{"formula": "alpha-AuTi", "xc": "DFT (r2SCAN)", "density [g/cm³]": 12.08, "energy above competing phases [meV/atom]": 6, "cohesive energy [eV/atom]": 4.52, "states at Fermi level [per eV per atom]": 0.51}
{"formula": "O7Rb2Ti3", "sg": "C2/m", "xc": "DFT (r2SCAN)", "density [g/cm³]": 3.75, "cohesive energy [eV/atom]": 5.92}
{"formula": "Al2Si2Y", "sg": "P-3m1", "xc": "r2SCAN+rVV10", "density [g/cm³]": 3.32, "energy above competing phases [meV/atom]": -6, "cohesive energy [eV/atom]": 4.71, "states at Fermi level [per eV per atom]": 0.31}
{"formula": "LuZnGaC2", "sg": "P3m1", "xc": "r2SCAN+D4", "density [g/cm³]": 8.97}
{"formula": "barium digermanide", "sg": "P6/mmm", "xc": "DFT (r2SCAN)", "density [g/cm³]": 5.52, "energy above competing phases [meV/atom]": 94, "cohesive energy [eV/atom]": 3.80, "states at Fermi level [per eV per atom]": 0.47, "lab value": "BaGe2 (orthorhombic BaSi2 type, Pnma): density 5.14 g/cm³"}
{"formula": "CFO3Rb3", "sg": "R-3c", "xc": "DFT (r2SCAN)", "density [g/cm³]": 3.72, "energy above competing phases [meV/atom]": 6, "cohesive energy [eV/atom]": 4.53}
{"formula": "CsFI", "sg": "I4/mmm", "xc": "r2SCAN+rVV10", "density [g/cm³]": 4.66, "energy above competing phases [meV/atom]": 6, "cohesive energy [eV/atom]": 3.01}
{"formula": "LiMnS2", "sg": "P21/c", "xc": "DFT (r2SCAN)", "density [g/cm³]": 3.23, "energy above competing phases [meV/atom]": 7, "cohesive energy [eV/atom]": 3.84}
{"formula": "mercury monobromide", "sg": "I4/mmm", "xc": "r2SCAN+rVV10", "density [g/cm³]": 7.80, "energy above competing phases [meV/atom]": -61, "cohesive energy [eV/atom]": 1.60, "lab value": "density 7.51 g/cm³"}
{"formula": "sodium auride", "sg": "R-3m", "xc": "DFT-PBEsol", "density [g/cm³]": 8.65, "states at Fermi level [per eV per atom]": 0.29}
{"formula": "La2NiGeP", "sg": "P63/mmc", "xc": "DFT-PBEsol", "density [g/cm³]": 6.37, "states at Fermi level [per eV per atom]": 0.75}
{"formula": "YbPd3B", "sg": "Pm-3m", "xc": "DFT (r2SCAN)", "density [g/cm³]": 10.70, "energy above competing phases [meV/atom]": 148, "cohesive energy [eV/atom]": 4.71, "states at Fermi level [per eV per atom]": 1.55}